When an O atom (bonded to 2 In, 1 Ga and 1 Zn; to 1 In, 1 Ga and 1 Zn without the defect; 2.85 Å from the defect) at interstitial H (charge -1; as H on metal; nearest metals Zn at 1.6 Å, Zn at 1.8 Å, Ga at 3.0 Å, Zn at 3.4 Å and Zn at 3.4 Å) in InGaZnO4 quenched into the amorphous state at 3 K ps⁻¹ is calculated with HSE06 on r2SCAN geometries (remark: such values missed their lab check; a learned potential made the glass; usually not the lowest form at this charge; includes a lasting rearrangement of the glass), the quadrupole coupling C_Q of ¹⁷O is 2.50 MHz.